Calculations on rhombohedral NiPtTe2 [R3m] with PBE yield a D(E) averaged from about 0.2 eV below to about 0.2 eV above EF of 0.528 states/eV per atom and an average Fermi velocity of 6.744 10⁵ m/s.